Within HSE06 on r2SCAN geometries, an O atom (bonded to 2 In and 2 Ga at 1.91 to 2.23 Å) in In-Ga-O in the amorphous phase (In:Ga at. ratio 1:5) (defect-free quenched configuration #3) (remark: such values missed their lab check; a learned potential made the glass) is found to have a ¹⁷O QCC (C_Q) of -3.14 MHz.